Simulation summary

According to r2SCAN+rVV10, perovskite-phase BaZrO3 with Ce occupying 1 of the Zr sites in 8 formula units (stress-free, space group R-3) (remark: not checked against measurements) has an effective coordination number of Zr of 6, a largest displacement of Zr from its ideal site of 0.00 Å, a mean bond length of Ce of 2.205 Å, a shortest bond of Ce of 2.205 Å, an effective coordination number of Ce of 6 and a largest displacement of Ce from its ideal site of 0.00 Å.